Calculated properties

| Crystal | Symmetry | Theory | Average P nearest-neighbor distance [Å] | Average As nearest-neighbor distance [Å] |
|---|---|---|---|---|
| monoclinic AsCs4P2Sb3 | Cm, #8 | DFT (PBE) | 2.287 | 2.284 |